DFT results

[PBE] As4F4Ge3Zn3 in No. 44, on the lattice of Zn3Ge3P4F4: mean density of states in a window of roughly ±0.4 eV centred on EF = 0.254 states/eV per atom
[PBE] NbPS10Ta2 in No. 25 (remark: doubtful: the cell's symmetry or starting geometry may have kept it from a lower structure): mean density of states in a window of roughly ±0.4 eV centred on EF = 0.422 states/eV per atom
[LDA] AuCu2Sn3 in No. 8: mean density of states in a window of roughly ±0.4 eV centred on EF = 0.364 states/eV per atom
[LDA] CNNbTa in No. 5: mean density of states in a window of roughly ±0.4 eV centred on EF = 0.476 states/eV per atom, ΔE relative to the Imm2 configuration = -0.270 meV atom⁻¹
[SCAN] BiGaMn2Pt2 in No. 160, spins ferromagnetic: mean density of states in a window of roughly ±0.4 eV centred on EF = 0.531 states/eV per atom, spin polarization ratio near the Fermi energy = -12.77 %, largest local magnetic moment (spin contribution) = 4.113 μ_B
[LDA] WMo2VS8 in Pmm2, +4.5% biaxial strain in the (001) plane: mean density of states in a window of roughly ±0.4 eV centred on EF = 0.251 states/eV per atom
[PBE] In5GaSb6 in C2/m, +1.2% shear strain between [010] and [001] (remark: doubtful): mean density of states in a window of roughly ±0.4 eV centred on EF = 0.554 states/eV per atom
[PBE] CdFe5O8 in No. 216, at 3 GPa: mean density of states in a window of roughly ±0.4 eV centred on EF = 0.557 states/eV per atom, spin polarization ratio near the Fermi energy = -37.19 %, largest local magnetic moment (spin contribution) = 3.817 μ_B